Calculated properties

clean C54-TiSi₂(001) surface, reaction Hf(NMe2)4 → C8H23HfN4* + H* (by C-H scission; Hf(NMe2)4 = tetrakis(dimethylamido)hafnium) at a full inhibitor layer of aniline (bound by aniline → C6H6N* + H*; 4.5 per nm²), in-plane cell area 1.57 nm²
functional: r²SCAN+rVV10
remark: not checked against measurements; a higher saddle may lie on the way; the inhibitors move aside, over an unknown barrier; the slab has a lower form
apparent activation energy relative to the separated reactants: 2.12 eV
ΔE‡ (from the adsorbed state): 2.76 eV
shift of the transition-state energy by the inhibitor, inhibited less uninhibited surface, each at its best site: 4.58 eV

amorphous HfO₂ with 6.7 OH per 100 Å² of surface, reaction C4H10O3P* + H2O → BuPO3H2 + OH* at a full inhibitor layer of butylphosphonic acid (bound by BuPO3H2 + OH* → PC4H10O3* + H2O; 3.3 per nm²), in-plane cell area 1.19 nm²
functional: HSE06-D3(BJ)//r²SCAN+rVV10
remark: r2SCAN+rVV10 missed its lab check on layers' densities and losses; one patch of a glass that a learned potential made; the saddle may be that of another motion
apparent activation energy relative to the separated reactants: 0.20 eV

bare Ru(0001), reaction HfCp(OMe)3 → C8H13HfO3* + H* (by C-H scission; HfCp(OMe)3 = (cyclopentadienyl)trimethoxohafnium) at a full inhibitor layer of butanethiol (bound by BuSH → C4H9S* + ½ H2; 5.7 per nm²), less one molecule per cell,, 1.57 nm² cell
functional: optB88-vdW//r²SCAN+rVV10
remark: not checked against measurements; an unconfirmed saddle
apparent activation energy relative to the separated reactants: 0.68 eV
ΔE‡ (from the adsorbed state): 1.62 eV
shift of the transition-state energy by the inhibitor, inhibited less uninhibited surface, each at its best site: 2.50 eV

amorphous H₁₂Si₁₀₈ (a-Si:H, 10 at.% H), reaction Si-H + H2O → Si-OH + H2 of one molecule with one Si-H bond, at one 1.5 Å bond picked for a low transition state, with the attacked Si bonded to H at 1.50, Si at 2.32, Si at 2.37 and Si at 2.38 Å, and the leaving H to 1 Si
functional: rev-vdW-DF2 on r²SCAN+rVV10 geometries
remark: barely checked against measurements; a learned potential made the glass; other bonds change too; some cells of the glass have a lower form; probably about 0.2 eV too low, to judge by coupled cluster on molecules
transition state energy E_TS (referenced to the free gas and pristine glass): 1.34 eV

amorphous SiO₂ with 4.1 OH per 100 Å² of surface, reaction O-H* + Ru(EtCp)2 → O-Ru(EtCp)* + EtCpH (Ru(EtCp)2 = bis(ethylcyclopentadienyl)ruthenium) at a full inhibitor layer of acetic acid (bound by AcOH + OH* → C2H3O2* + H2O; 3.4 per nm²), less one molecule per cell,, in-plane cell area 1.45 nm²
functional: ωB97M-V//r²SCAN+rVV10
remark: not checked against measurements; one patch of a glass that a learned potential made; the slab has a lower form
apparent activation energy relative to the separated reactants: 1.41 eV
ΔE‡ (from the adsorbed state): 2.27 eV
reaction energy from the separated reactants to the adsorbed products: 0.63 eV
reaction energy from the separated reactants to the separated products: 1.89 eV

Cu(111) (clean surface), reaction Ru(EtCp)2 → C14H17Ru* + H* (by C-H scission; Ru(EtCp)2 = bis(ethylcyclopentadienyl)ruthenium) at a full inhibitor layer of 3-hexyne (bound by hexyne → C6H9* + ½ H2; 2.7 per nm²), in-plane cell area 1.48 nm²
functional: r²SCAN+rVV10
remark: not checked against measurements; an unconfirmed saddle; the inhibitors move aside, over an unknown barrier
apparent activation energy relative to the separated reactants: 1.15 eV
ΔE‡ (from the adsorbed state): 1.82 eV
shift of the transition-state energy by the inhibitor, inhibited less uninhibited surface, each at its best site: 1.19 eV

Si(100)(2×1)-Cl, one Cl atop each dimer atom, etch step (*Ge)2SiCl2 + Cl(g) → (*Ge)SiCl3 + *Ge• (Cl• breaking the Si-Ge back bond, from the Si side; once the site has reacted with 1 Cl2; Ge in place of two of the site's Si neighbours), 1.18 nm² slab cell
functional: HSE06-D3(BJ)//r²SCAN+rVV10
remark: this method missed its lab check on barriers; includes the strain of a crowded layer; semilocal DFT tends to lower or remove radicals' barriers; the path was followed in a higher electronic state; the saddle may be that of another motion; without the halogen atom's spin-orbit coupling
E_TS relative to the separated reactants: -0.22 eV

β-Si₃N₄(0001) with 6.0 OH/nm² and 6.0 NH/nm², reaction O-[C4H12NSi]* + Hf(NMe2)4 → O-Hf(NMe2)3* + [C4H12NSi]NMe2 (Hf(NMe2)4 = tetrakis(dimethylamido)hafnium) at a full inhibitor layer of bis(dimethylamino)dimethylsilane (bound by SiMe2(NMe2)2 + H* → SiC4H12N* + C2H7N; 2.0 per nm²), in-plane cell area 1.50 nm²
functional: ωB97M-V//r²SCAN+rVV10
remark: not checked against measurements; from a constrained structure, not a true saddle; the slab has a lower form
apparent activation energy relative to the separated reactants: 2.46 eV
ΔE‡ (from the adsorbed state): 3.10 eV

MgSiO₃ glass, reaction Mg-O + H2O → Mg-OH + H-O of one molecule with one Mg-O bond, minimum from a search over such bonds
functional: r²SCAN on r²SCAN+rVV10 geometries
remark: barely checked against measurements; a learned potential made the glass; probably about 0.2 eV too low, to judge by coupled cluster on molecules; the search is unsure in glasses with a metal; the molecule may have easier ways to react; the attacked bond doesn't fully break
transition state energy E_TS (referenced to the free gas and pristine glass): -0.63 eV

adsorbate-free (010) face of NiSi (Miller indices referred to the Pnma cell with b shortest), reaction MoCl5 → MoCl4* + Cl* at a full inhibitor layer of (dimethylamino)trimethylsilane (bound by SiMe3(NMe2) → SiC5H14N* + ½ H2; 0.9 per nm²), in-plane cell area 1.13 nm²
functional: optB88-vdW//r²SCAN+rVV10
remark: not checked against measurements; an unconfirmed saddle; the slab has a lower form
apparent activation energy relative to the separated reactants: -3.26 eV

amorphous InGaZnO4, reaction In-O + H2O → In-OH + H-O of one molecule with one In-O bond, lowest found in a search over such bonds
functional: rev-vdW-DF2 on r²SCAN+rVV10 geometries
remark: barely checked against measurements; a learned potential made the glass; probably about 0.2 eV too low, to judge by coupled cluster on molecules; the search is unsure in glasses with a metal; the molecule may have easier ways to react; the attacked bond doesn't fully break
transition state energy E_TS (referenced to the free gas and pristine glass): 0.09 eV

bare W(110), reaction Ru(tmm)(CO)3 → Ru(tmm)(CO)2* + CO* (Ru(tmm)(CO)3 = tricarbonyl(trimethylenemethane)ruthenium) at a full inhibitor layer of butanal (bound by butanal → C4H7O* + ½ H2; 4.0 per nm²), less one molecule per cell,, 1.48 nm² cell
functional: rev-vdW-DF2//r²SCAN+rVV10
remark: not checked against measurements; the inhibitors move aside, over an unknown barrier; the top may be a constrained point on the way into the layer
apparent activation energy relative to the separated reactants: 0.56 eV
shift of the transition-state energy by the inhibitor, inhibited less uninhibited surface, each at its best site: 5.48 eV

hydroxylated (0001) surface of wurtzite ZnO with 5.6 bridging OH groups per nm², reaction O-H* + Hf(NMe2)4 → O-Hf(NMe2)3* + HNMe2 (Hf(NMe2)4 = tetrakis(dimethylamido)hafnium), in-plane cell area 1.08 nm²
functional: r²SCAN+rVV10
remark: this method missed its lab check on barriers; crowded by its periodic images; the polar slab has an unscreened field
apparent activation energy relative to the separated reactants: -3.02 eV

Si₃₀C₁₀O₅₅H₃₀ model of organosilicate glass (SiCOH) with a methyl-to-silicon ratio of 1:3, reaction Si-CH3 + NH3 → Si-NH2 + CH4 of one molecule with one Si-CH3 bond, for one 1.83 Å Si–C bond selected for low transition-state energy, attacked Si coordinated by 3 O and 1 C, leaving C by 3 H and 1 Si, at 110°, 111° and 112° to the breaking bond
functional: r²SCAN+rVV10
remark: barely checked against measurements; the glass is a bond-switching model; probably about 0.2 eV too low, to judge by coupled cluster on molecules
transition state energy E_TS (referenced to the free gas and pristine glass): 1.91 eV
activation barrier ΔE‡ referenced to the molecule's most stable precursor state at the bond: 1.85 eV

amorphous Al₂O₃ with 7.2 OH per 100 Å² of surface, reaction InCp → In* + C5H5* (InCp = (cyclopentadienyl)indium), in-plane cell area 1.11 nm²
functional: ωB97M-V//r²SCAN+rVV10
remark: r2SCAN+rVV10 missed its lab check on barriers; a higher saddle may lie on the way; one patch of a glass that a learned potential made; other bonds change too; the slab has a lower form
apparent activation energy relative to the separated reactants: -0.08 eV

Mo(110) (clean surface), reaction MoO2(acac)2 → C10H13MoO6* + H* (by C-H scission; MoO2(acac)2 = bis(acetylacetonato)dioxomolybdenum) at a full inhibitor layer of butanethiol (bound by BuSH → C4H9S* + ½ H2; 5.9 per nm²), less one molecule per cell,, in-plane cell area 1.54 nm²
functional: r²SCAN+rVV10
remark: not checked against measurements; an unconfirmed saddle
apparent activation energy relative to the separated reactants: 0.66 eV
ΔE‡ (from the adsorbed state): 1.53 eV
shift of the transition-state energy by the inhibitor, inhibited less uninhibited surface, each at its best site: 7.20 eV